Calculations on one additional Na atom in an amorphous SiOₓ network with x = 1.75 (charge state +1, averaged over the lowest-energy site in each cell) with r2SCAN (remark: this method missed its lab check; the glass is a bond-switching model) yield a shortest interatomic distance from Na of 2.35 Å.
With r2SCAN+rVV10, we obtain for tetraisopropoxohafnium adsorbed on a full inhibitor layer of bis(dimethylamino)dimethylsilane (bound by SiMe2(NMe2)2 → SiC4H12N* + C2H6N*; 1.3 per nm²) on clean (110) facet of W (lateral cell area: 1.48 nm²) a shortest H···H distance between the molecule and an inhibitor of 2.17 Å, a z(Hf, precursor) − z(top heavy atom, undisturbed layer) of 2.9 Å and a q_Bader of the adsorbed molecule of -0.02 e.
Calculations on a Co_i center in CoSi2 (Fm-3m, No. 225) with r2SCAN (remark: not checked against measurements) yield an E_f,eff (300 °C, stoichiometric composition) of 0.62 eV.
Calculations on the reaction O-[C4H12NSi]* + AlMe2(OiPr) → O-AlMe(OiPr)* + [C4H12NSi]Me (AlMe2(OiPr) = isopropoxodimethylaluminium) at a full inhibitor layer of bis(dimethylamino)dimethylsilane (bound by SiMe2(NMe2)2 + H* → SiC4H12N* + C2H7N; 1.8 per nm²), less one molecule per cell, on amorphous Al2O3 with 7.2 OH per 100 Å² of surface (supercell area 1.11 nm², p_gas = 10 Pa) with transition-state theory on r2SCAN+rVV10 (remark: not checked against measurements; from a constrained structure, not a true saddle; one patch of a glass that a learned potential made; other bonds change too; the slab has a lower form; with estimated vibrations) yield a log10(r_net / s⁻¹) per site at 150 °C, competing reactions neglected of -7.2, a log10(r_net / s⁻¹) per site at 250 °C, competing reactions neglected of -3.3 and a log10(r_net / s⁻¹) per site at 350 °C, competing reactions neglected of -0.7.
With PBEsol, we obtain for randomly placed H atoms on N sites in TiN (Fm-3m) (12.0 per 100 lattice sites, or 24% of the N sites) a density of 5.26 g/cm^3 and a volumetric strain with respect to the ideal crystal with an equal number of sites (error bar of at least 0.5 percentage points) of -0.6 %.
With PBEsol, we obtain for Mo6/Cu(111) (most stable structure located, not reacted with the substrate) (remark: the same calculation in r2SCAN+rVV10 missed its lab check; a larger cell may hold a lower, longer shape; rests on an intact structure that is metastable against reacting with the surface) an energy released per atom when isolated adatoms aggregate into the cluster (positive if exothermic) of 2.40 eV, an energy cost of splitting off one atom as an isolated adatom of 3.39 eV, an energy per atom relative to the bulk metal of 1.85 eV, a per-atom atomization energy of the supported cluster, to free atoms and the bare surface of 5.27 eV, an energy cost of dividing into two surface-bound clusters with 4 and 2 atoms of 2.14 eV and an energy cost of dividing into two surface-bound clusters with 3 and 3 atoms of 2.02 eV.
With r2SCAN+rVV10, we obtain for Zn-V co-doped wurtzite AlN with 8.33% Zn and 4.17% V on the cation sites (zero pressure, single Al42Zn4V2N48 SQS realization, lowest switching path found with all atoms free to move independently, 48 f.u.) (remark: not checked against measurements) a polarization switching barrier of 87.9 meV per formula unit.
With RPBE ΔSCF on r2SCAN+rVV10 geometries, we obtain for a C atom (bonded to 3 H and O; one of 4 alike) of intact adsorbed Hf(OMe)4 on bare Mo(110) (coverage 0.89 per nm²) (remark: not checked against measurements) a core-level C 1s binding-energy shift (relative to C bonded to 3 H and O in gaseous Hf(OMe)4, after adding the adsorbate-free surface's work function) of -1.38 eV.
With r2SCAN ΔSCF on r2SCAN+rVV10 geometries, we obtain for a C atom (bonded to 2 H, C and S) of intact adsorbed EtSH on bare Ir(111) (coverage 0.98 per nm²) (remark: not checked against measurements) a core-level C 1s binding-energy shift (relative to C bonded to 2 H, C and S in gaseous EtSH, after adding the adsorbate-free surface's work function) of -1.08 eV, an initial-state part of the C 1s shift (relative to C bonded to 2 H, C and S in gaseous EtSH, after adding the adsorbate-free surface's work function) of 1.49 eV and a final-state (screening) part of the C 1s shift (relative to C bonded to 2 H, C and S in gaseous EtSH, after adding the adsorbate-free surface's work function) of -2.57 eV.
Calculations on an O atom (bonded to 1 In and 3 Ga at 1.86 to 2.29 Å) in amorphous In-Ga-Zn-O (In:Ga:Zn = 2:2:1) (melt-quench model no. 1, without defects) with r2SCAN with semicore states (remark: such values missed their lab check; a learned potential made the glass) yield a ¹⁷O quadrupolar coupling constant C_Q of -1.74 MHz.
With r2SCAN molecular dynamics, we obtain for the recoil ejection of F from the surface of F-substituted H:Si(100)-(2×1) (3.4 F/nm² replacing H, originally one H per dimer atom) (outward normal impulse on an outermost fluorine atom bound to 1 surface silicon atom, recoil energy 6.824 eV, one trajectory in a 1.18 nm² simulation cell at 0 K) a height gained by the fluorine atom after 6.76 fs of 0.53 Å, a height gained by the fluorine atom after 14.86 fs of 1.06 Å, a height gained by the fluorine atom after 23.86 fs of 1.53 Å, a height gained by the fluorine atom after 35.86 fs of 2.03 Å, a height gained by the fluorine atom after 50.86 fs of 2.53 Å and a height gained by the fluorine atom after 67.36 fs of 3.01 Å.
Calculations on an O atom (neighbours Ga at 1.86 Å (which has 4 O), Ga at 2.06 Å (4 O), In at 2.18 Å (6 O), In at 2.33 Å (6 O); 2.35 Å from the defect) at an O vacancy (charge 0; the missing O was bonded to 1 In and 2 Ga; nearest metals Ga at 1.6 Å, In at 1.7 Å, Ga at 2.4 Å, Zn at 2.6 Å and In at 3.4 Å) in amorphous In-Ga-Zn-O (In:Ga:Zn = 3:1:1) with LAK ΔSCF on r2SCAN geometries (remark: not checked against measurements; a learned potential made the glass) yield an O 1s core-level shift (CLS) from the mean O binding energy in the pristine film of 0.52 eV.
Calculations on an ordered monolayer of the phosphonic acid C12H24F3O3P (R-PO(OH)2 → RPO3H* + H*, R = 12,12,12-trifluorododecyl, H* on a surface anion) on bare (001) surface of the monoclinic polymorph of WO3 with BEEF-vdW on rev-vdW-DF2 geometries (remark: this kind of calculation missed its lab check; at one density or more, protons moved, so the layer isn't quite the equation's product) yield a more stable of the coverages 1.84 and 3.69 by energy per molecule of 1.84 molecules/nm².
Calculations on C_O-Mo_In in bixbyite In2O3 (charge +3, C1 symmetry, local vibrational mode: the highest of 2, an asymmetric O-C-Mo stretch) with r2SCAN (remark: its lab check passed, but had no case like this) yield an ω_harm of 1280 cm-1, a vibrational frequency in the harmonic approximation with the defect's C labelled as ¹³C rather than ¹²C of 1244 cm-1 and a harmonic vibrational frequency with ¹⁸O substituted for ¹⁶O at an O site 1.33 Å from the defect C atom of 1263 cm-1.
With r2SCAN + one-dimensional multiphonon theory with HSE06 coupling, we obtain for an Ir_i center in monoclinic HfO2 (P2_1/c, No. 14) (spin magnetic moments of 1 and 0 μB in charge states 0 and -1, respectively, metastable in charge state 0) (remark: one charge is never the lowest (negative U); the carrier changes its orbital on the way; such values missed their lab check badly, and real capture can be far faster) a direct MPE electron capture cross section at 300 K (initial charge 0) of 2.1e-17 cm².
Calculations on MnP-type PdSi(010) with one adsorbed H atom per cell (137 Å² surface cell) with r2SCAN (remark: not checked against measurements) yield a fraction of reflected electrons with conserved in-plane wavevector of 0.74 and a R_inter (fraction of electrons reflected into another band) of 0.44.
With LDA on PBEsol geometries, we obtain for randomly placed interstitial O atoms in NbSi2 (P6_222, No. 180) (3.2 for every 100 atomic sites of the perfect crystal) a density of states at the Fermi level of 0.38 states/(eV atom).
With a collision-limit estimate on r2SCAN-D4//PBE0-D3(BJ), we obtain for the gas-phase reaction PI2 → PI + I (remark: not checked against measurements) a log10 of the upper limit to the high-pressure-limit rate constant (s⁻¹) at 200 °C of -6.6, a log10 of the upper limit to the high-pressure-limit rate constant (s⁻¹) at 300 °C of -2.7 and a log10 of the upper limit to the high-pressure-limit rate constant (s⁻¹) at 400 °C of 0.0.
With HSE06 on r2SCAN geometries, we obtain for an O atom (bonded to 3 In and 1 Zn; 3.66 Å from the defect) at interstitial H (charge -1; as a hydroxyl; nearest metals Zn at 2.0 Å, In at 2.4 Å, In at 2.7 Å, In at 2.7 Å and In at 3.0 Å) in amorphous In-Zn oxide (In:Zn = 1:1) (remark: such values missed their lab check; a learned potential made the glass; metals trap two of the electrons, and in HSE06 such forms are almost never as stable as charge +1) a ¹⁷O quadrupolar coupling constant C_Q of 2.50 MHz.
Calculations on Mg on Ru's site at the coherent twin boundary on (10-12) in Ru (P6_3/mmc, No. 194) with r2SCAN (remark: not checked against measurements; the reference site may not be converged) yield a ΔE_seg (smaller-volume site in the fault plane, negative = segregation favored) of -0.164 eV and a minimum segregation energy among sites near the fault, negative if attractive of -0.465 eV.
With RPBE//rev-vdW-DF2, we obtain for CH4 adsorbed on the Al/Ir-terminated IrAl(110) surface (remark: the same calculation in rev-vdW-DF2 missed its lab check) an E_ads (negative if bound) of 0.05 eV.
With B2GP-PLYP-D3(BJ)//ωB97X-D3(BJ), we obtain for gaseous Rh(Me-amd)(C2H4) (name: (N,N'-dimethylacetamidinato)(ethylene)rhodium) (remark: not checked against measurements; an electronic state is unsure) a first vertical ionization energy of 6.91 eV.
Calculations on a single Cu adatom on fcc Co(111) with r2SCAN+rVV10 (remark: this method missed its lab check on metal adatoms) yield a ΔE_ads from the free atom (negative = exothermic) of -3.438 eV.
With RPBE on r2SCAN geometries, we obtain for Si migration by the interstitial mechanism in MoN (Pnma) (axes b < c < a) (remark: not checked against measurements; the perfect host can distort, which makes this less sure) an E_m along [010] of 1.39 eV, an in-plane migration barrier, (100) plane of 1.43 eV, a migration barrier in all three dimensions of 2.65 eV and a highest saddle-point energy along the Si diffusion path relative to bulk Si of 7.52 eV.
With PBEsol on r2SCAN geometries, we obtain for Si migration by the vacancy mechanism in Os (P63/mmc) (on Os's site, paired with a vacancy of Os) (remark: not checked against measurements) an in-plane migration barrier, (001) plane of 2.66 eV, an upper limit on the migration energy for diffusion in all three dimensions of 2.71 eV, a peak energy of the highest impurity–vacancy exchange step, measured from the most strongly bound impurity–vacancy pair of 0.46 eV and an E_b(solute–vacancy), with E_b > 0 for attraction of 0.52 eV.
Calculations on the aqueous-phase reaction of HF with SiH(OH)2–OSiH3 (hydrogen silsesquioxane cluster model) that breaks the Si–O bond (3 additional explicit water molecules, 1 M etchant, associative mechanism) with LC-ωPBE-D3(BJ)/SMD//B3LYP-D4 (remark: this method missed its lab check) yield an overall free-energy barrier ΔG‡ (25 °C, largest climb from the reactants or any earlier minimum) of 58.0 kJ mol⁻¹ and a decadic logarithm of the Eyring–Polanyi rate per bond in s⁻¹ at 25 °C with etchant at 1 mol dm⁻³ of 2.6.
Calculations on ZrO2:La,Ce (P21/c monoclinic), La on 6.25% and Ce on 3.12% of cation sites, compensating vacancies on 1.56% of O sites (fully relaxed, single Zr29La2CeO63 SQS) with HSE06 (remark: not checked against measurements) yield a pseudocubic lattice parameter, shortest axis of 5.190 Å, an intermediate pseudocubic lattice constant of 5.240 Å and a longest pseudocubic lattice parameter of 5.348 Å.
With optB88-vdW//rev-vdW-DF2, we obtain for the reaction Ti(N(CH3)2)2(C2H5)Cl* + H* → Ti(N(CH3)2)2Cl* + C2H6* on Al-terminated γ-TiAl(110) (remark: this method puts whole depositions too far uphill) a reaction energy with each species adsorbed separately of -0.25 eV.
Calculations on the reaction O-H* + AlMe2(OiPr) → O-AlMe2* + iPrOH (AlMe2(OiPr) = isopropoxodimethylaluminium) at a full inhibitor layer of (dimethylamino)trimethylsilane (bound by SiMe3(NMe2) + H* → SiC3H9* + C2H7N; 2.8 per nm²) on amorphous SiO2 with 4.1 OH per 100 Å² of surface (supercell area 1.45 nm², p_gas = 10 Pa) with transition-state theory on ωB97M-V//r2SCAN+rVV10 (remark: not checked against measurements; one patch of a glass that a learned potential made; the slab has a lower form; with estimated vibrations) yield an Arrhenius E_a of the reaction from the adsorbed state at 250 °C of 0.63 eV, a common logarithm of the forward reaction rate coefficient (per second, from the adsorbed state) at 250 °C of 3.0, a log10(k_rev/s⁻¹) at 250 °C of 4.2 and a log10 of the reaction probability per surface collision at 250 °C of -8.5.
With ωB97M-V/SMD//B3LYP-D4, we obtain for the cleavage by aqueous HF2⁻ of the Si–N bond in the hydrogen-rich nitride or polysilazane cluster model SiH(NH2)2-NHSiH3 (3 additional explicit water molecules, 1 M etchant, associative pathway, not the lowest path found) (remark: this method missed its lab check; ωB97M-V's Si-N barriers are far below those from measured etch rates) an overall free-energy barrier ΔG‡ (25 °C, largest climb from the reactants or any earlier minimum) of 90.3 kJ mol⁻¹.
Calculations on a Bi_Si center in beta-Si3N4 (charge +1, atom: N with 2 Si at 1.72 Å and 1 Bi at 2.02 Å, 2.0 Å from the defect) with HSE06 ΔSCF on r2SCAN geometries (remark: such values missed their lab check; less sure, as charge may have moved towards the hole) yield a ΔE_B(N 1s) relative to the same site in the perfect lattice of 0.70 eV and a N 1s BE shift referenced to the mean over N sites in the pristine host of 0.81 eV.
With ωB97M-V/SMD//B3LYP-D4, we obtain for the third transition state in the aqueous cleavage of the Si-O bond of SiF3-OAs(OH)2 (a cluster model of arsenic-doped oxide) by HF2⁻ (3 further explicit waters, etchant at 1 mol/L, associative path; at this point: Si-O breaks) a WBI of the Si–O bond to the leaving group of 0.64, an IAO net charge q(Si) of the central atom of 2.01 e and a net atomic charge of the leaving O from IAO population analysis of -0.93 e.